Computed values

crystal & space group & system & functional & remark & result \\
\hline
LaAu4 & I4/mmm & - & HSE06 hybrid DFT & - & lowest optical phonon at the zone centre (negative if imaginary) 15.04 cm⁻¹ \\
MgHg₃SeTe₂S & Pm, monoclinic & in the MgCd₃SeTe₂S lattice & r2SCAN meta-GGA & - & lowest optical phonon at the zone centre (negative if imaginary) 14.00 cm⁻¹ \\
Cd₂MnI₅Cl & Cm, monoclinic & +3% axial strain in the [100] direction & r2SCAN+rVV10 & without LO-TO splitting & highest zone-center phonon frequency 190 cm⁻¹ \\
La₂TaNb₃Rh₄ & C222, orthorhombic & - & DFT (PBEsol) & - & lowest optical phonon at the zone centre (negative if imaginary) 68.99 cm⁻¹ \\